Simulation summary

SevenNet-l3i5 (machine-learned potential) gives ordered SnSe0.5S1.5 (space group R-3m, No. 166) an enthalpy of formation of -0.36 eV per atom.
SevenNet-l3i5 (machine-learned potential) predicts that half-Heusler BiDyPd (remark: not the ground state) has an enthalpy of formation of -0.94 eV per atom.
PET-MAD-S 1.6 (machine-learned potential) predicts that AgPS2 (space group R-3, No. 148) has an enthalpy of formation of -0.20 eV per atom.
DFT-LDA predicts that ordered MnZr0.5Ti0.5O3 (space group R3, No. 146) (remark: not the ground state; doubtful: it includes the strain energy of another functional's geometry) has an enthalpy of formation of -2.73 eV per atom.